DFT results

low-density amorphous structure of InGaZnO4 at 5.24 grams per cubic centimetre, Ga atom (neighbours O at 1.83, 1.86, 1.87 and 1.93 Å; nearest metal Zn at 2.96 Å; 3.72 Å from the defect) at an O vacancy (charge +2; the missing O was bonded to 1 In and 2 Ga; nearest metals Ga at 1.9 Å, Ga at 2.0 Å, In at 2.6 Å, In at 3.0 Å and Zn at 3.5 Å)
functional: r2SCAN
remark: such values missed their lab check; a learned potential made the glass
quadrupole coupling C_Q of ⁷¹Ga: 19.3 MHz
field-gradient asymmetry η: 0.83

Ga2O3 (amorphous), Ga atom (bonded to 4 O; 3.91 Å from the defect) at an O vacancy holding one H (charge +1; as H on metal; the missing O was bonded to 3 Ga; nearest metals Ga at 1.7 Å, Ga at 1.9 Å, Ga at 2.1 Å, Ga at 3.3 Å and Ga at 3.4 Å)
functional: r2SCAN
remark: such values missed their lab check; a learned potential made the glass
quadrupole coupling C_Q of ⁷¹Ga: 9.5 MHz
field-gradient asymmetry η: 0.59

amorphous Ga-Zn oxide (Ga:Zn = 5:1), Ga atom (bonded to 5 O; 3.20 Å from the defect) at interstitial H (charge -1; as H on metal; nearest metals Zn at 1.7 Å, Ga at 1.7 Å, Zn at 3.1 Å, Ga at 3.2 Å and Zn at 3.2 Å)
functional: LAK on r2SCAN geometries
remark: such values missed their lab check; a learned potential made the glass; usually not the lowest form at this charge; includes a lasting rearrangement of the glass
quadrupole coupling C_Q of ⁷¹Ga: 13.8 MHz